- low quartz (SiO2), B replacing Si neighboring N replacing O, charge 0, spin 1, about C1 symmetry, nucleus: O with 1 B at 1.43 Å and 1 Si at 1.61 Å, 2.34 Å from the atom with the most spin: HSE06 (remark: the ground state is unsure; HSE06, which gave the structure, may spread the hole too far) isotropic ¹⁷O hyperfine coupling a -14.8 MHz, axial ¹⁷O hyperfine coupling b (A∥ = a + 2b) -8.72 MHz, quadrupole coupling eQVzz/h of ¹⁷O -5.90 MHz, field-gradient asymmetry η 0.23, net spin on the atom (in its Voronoi cell) 0.103 electrons, net s spin on the atom (in its PAW sphere) 0.004 electrons